Simulation summary

- ordered Cu3Se1.5S0.5 (R3): DFT-PBEsol formation energy -0.1 eV per atom
- La7Zn (Fm-3m): SevenNet-0 (machine-learned potential) formation energy 0.0 eV per atom
- LaMg (Cmcm): hybrid DFT (HSE06) (remark: doubtful: it relaxed to a cell whose proportions differ from the given one's by over 8%) formation energy 0.0 eV per atom; vs lab value: LaMg (Pm-3m): formation enthalpy -24.3 kJ/mol (298 K)
- Cd2Zn3Se3TeS (Cm): hybrid DFT (HSE06) formation energy -0.8 eV per atom
- Mg4S2SeTe (P4mm): hybrid DFT (HSE06) (remark: doubtful: it includes the strain energy of another functional's geometry) formation energy -1.3 eV per atom
- Hf2TiVN2 (Pm): DFT (r2SCAN) formation energy -1.2 eV per atom
- ordered Hg0.25Zn0.75S (P-4m2): PET-OMAD-S (machine-learned potential) formation energy -0.7 eV per atom
- Rb2CdO2 (Ibam): hybrid DFT (HSE06) formation energy -1.0 eV per atom